breakdown of CH3NH already adsorbed on cobalt (0001) into CH3* and NH*; RPBE//rev-vdW-DF2; energy barrier for the surface reaction from the adsorbed initial state: 1.30 eV
elementary step SiHF* → SiH* + F* on the Si termination of C54-TiSi2(111) at 17.6 nm⁻² Si precoverage, 1.36 nm² cell; optB88-vdW//rev-vdW-DF2 (remark: the same calculation in rev-vdW-DF2 missed its lab check on clean surfaces' barriers; the surface itself rearranges; the layer rearranges into a lower form than its reference; the layer has a lower arrangement that the search missed; the search may have missed a lower arrangement of the layer); energy barrier for the surface reaction from the adsorbed initial state: 1.05 eV
reaction cyclo[CH(SiI2)CHCHCHCH]* → cyclo[CH(SiI)CHCHCHCH]* + I* on Si-terminated TiSi(210) (axes b < c < a); RPBE//rev-vdW-DF2; energy barrier for the surface reaction from the adsorbed initial state: 0.02 eV
elementary step SiH3SiHSiH3* → SiH3SiH* + SiH3* on Si-terminated IrSi(011) (b < a < c setting); RPBE//rev-vdW-DF2 (remark: an adsorbate has partly split); energy barrier for the surface reaction from the adsorbed initial state: 0.63 eV
H abstraction from adsorbed SiHOC(CH3)(CHC(CH3)(O)), giving SiOC(CH3)(CHC(CH3)(O))* + H*, on Rh(211); RPBE//rev-vdW-DF2 (remark: a bond is so stretched that an adsorbate may be little more than its pieces); energy barrier for the surface reaction from the adsorbed initial state: 0.00 eV
dissociation of adsorbed SiI3OC(CH3)(CHC(CH3)(O)) into adsorbed acetylacetonate (acac) and adsorbed SiI3 on the Ni/Si-terminated (111) surface of NiSi, acac: acetylacetonate; RPBE//rev-vdW-DF2 (remark: a lower, chelated state may have been missed; only an estimate, as no saddle converged); energy barrier for the surface reaction from the adsorbed initial state: 0.76 eV
reaction Ru(dmpd)2* → Ru(dmpd)* + dmpd* on Ru(0001), dmpd: 2,4-dimethylpentadienyl; RPBE//rev-vdW-DF2 (remark: the saddle is mainly another motion than the bond's breaking; further bonds break past the saddle; the reactant is unbound in this method, so this means little); energy barrier for the surface reaction from the adsorbed initial state: 1.12 eV
decomposition of surface-bound AlHCl2 to surface-bound AlCl2 and hydrogen adatom on W(110); r²SCAN+rVV10//rev-vdW-DF2 (remark: the same calculation in rev-vdW-DF2 missed its lab check; the top lies below the separated reactants or products); energy barrier for the surface reaction from the adsorbed initial state: 0.09 eV; transition-state energy relative to the gas-phase reactant: -3.29 eV
reaction Al(acac)(CH3)2* → Al(acac)(CH3)* + CH3* on Al/Sc-terminated Al3Sc(111), acac: acetylacetonate; optB88-vdW//rev-vdW-DF2 (remark: the same calculation in rev-vdW-DF2 missed its lab check); energy barrier for the surface reaction from the adsorbed initial state: 0.94 eV; transition-state energy relative to the gas-phase reactant: -0.70 eV
decomposition of surface-bound SiH2Cl to surface-bound SiHCl and hydrogen adatom on Mo(111); optB88-vdW//rev-vdW-DF2 (remark: the same calculation in rev-vdW-DF2 missed its lab check; only an estimate, as no saddle converged; a reactant or product has no intact minimum; further bonds break past the saddle); energy barrier for the surface reaction from the adsorbed initial state: 0.23 eV
reaction TaCp(CO)4* → Ta(CO)4* + (Cp)* on Si-terminated TaSi2(10-12); optB88-vdW//rev-vdW-DF2 (remark: the same calculation in rev-vdW-DF2 missed its lab check; the surface itself rearranges; DFT didn't follow the whole path); energy barrier for the surface reaction from the adsorbed initial state: 1.04 eV; transition-state energy relative to the gas-phase reactant: -0.16 eV
formation of CH2CCH2* and C* from CH2C(C)CH2* on the Mo/N-terminated (001) facet of β-phase Mo2N; optB88-vdW//rev-vdW-DF2 (remark: the same calculation in rev-vdW-DF2 missed its lab check); energy barrier for the surface reaction from the adsorbed initial state: 1.95 eV